Task: estimate the HSE06@PBE result for a neutral S vacancy (V_S) (site 1 of 4) in WMo3S8 (Pmm2) (24-atom host supercell).
Answer: calculated largest energy gap near the Fermi level 0.877 eV and calculated E_LUMO − E_HOMO 0.877 eV

Task: estimate the EAM (force field) result for the (110) facet of CsCl-type CoTi (4.2 Å slab).
Answer: E_surf 1.72 J m⁻²

Q: What does r2SCAN give for MoSiC2 (P3m1)?
A: The V/N is 11.6 Å3/atom.

Task: estimate the LDA result for a (110) slab of HgTe (roughly 12 angstroms thick).
Answer: CBM depth below vacuum 4.60 eV